DFT results

crystal  system  method  remark  ¹⁷O C_Q [MHz]
amorphous InGaZnO4 (a-InGaZnO4)  O atom (bonded to 1 In, 1 Ga and 1 Zn at 1.84 to 2.01 Å), defect-free quenched configuration #4  HSE06 on r2SCAN geometries  such values missed their lab check; a learned potential made the glass  5.07